Simulation summary

PBEsol gives Mn3Ni5 (Cmmm) (+2% uniaxial strain along [010]) a unit-cell parameter a of 6.540 Å, a length of lattice vector b of 7.466 Å, a c of 3.720 Å, a mass per unit volume of 8.380 g/cm³, a mean distance to the closest neighbouring atom of 2.441 Å and a distance from nickel to the closest atom in its first coordination shell of 2.400 Å.
PBEsol predicts that thortveitite-type magnesium diarsenate (C2/m, #12) has a hole effective mass (harmonic mean over directions) of 1.325 m0 and an optical transition energy (median) of 9.761 eV.
r2SCAN+SOC predicts that La4Y2C3Se3 (C2/m) has a ΔH$_{f}$ of -1.3 eV atom⁻¹.
MACE-MPA-0 (machine-learned potential) predicts that orthorhombic In$_{5}$GaP$_{5}$Sb (Pmm2, #25) has a frequency of the lowest Γ-point optical mode (negative values denote imaginary frequencies) of 38.21 cm⁻¹.
HSE06 predicts that orthorhombic ordered Si$_{0.5}$Ge$_{0.4}$Sn$_{0.1}$ (Imm2, #44) (P = 6 GPa) has an atomic volume of 21 A^3/atom.
PBEsol predicts that monoclinic V$_{4}$Mn$_{5}$O$_{12}$ (C2/c, #15) has a D(E) averaged from about 0.4 eV below to about 0.4 eV above E$_{F}$ of 0.646 states/eV per atom, a spin polarisation of the electronic states near the Fermi level of 59.99 % and a max. atomic spin moment m$_{s}$ of 3.737 μB.
PET-MAD-S 1.6+D3(BJ) (machine-learned potential) predicts that MgZn3S4 (P-43m) has a bulk modulus of 73 GPa.
As measured, unstrained HgSe (F-43m) has a band gap of 0.0 eV (zero-gap material). HSE06+D3(BJ) predicts that cinnabar-type mercury(II) selenide (P3$_{2}$21, #154) (applied [11$\bar{2}$0]–[1$\bar{1}$00] shear of +3.6%) has a theoretical band gap of 1.4 eV.
SevenNet-l3i5 (machine-learned potential) predicts that Sc4Co2NiZn (R-3m) has a ΔH$_{f}$ of -0.4 eV atom⁻¹.
PBEsol gives trigonal Hf$_{3}$TaAl$_{2}$C$_{2}$ (P$\bar{3}$m1, #164) (P$\bar{3}$m1 site ordering, fraction of unlike pairs = 0%) a ΔH$_{f}$ of -0.7 eV atom⁻¹.
PET-OMat-S (machine-learned potential) predicts that Co4IrRhSi2 (P-4m2) has a frequency of the lowest Γ-point optical mode (negative values denote imaginary frequencies) of -69.82 cm⁻¹.
r2SCAN gives tetragonal SrCuSeF (P4/nmm, #129) (biaxial ε$_{∥}$ = -1.5%, (001) plane) (remark: doubtful) a hole effective mass (harmonic mean over directions) of 0.751 m0.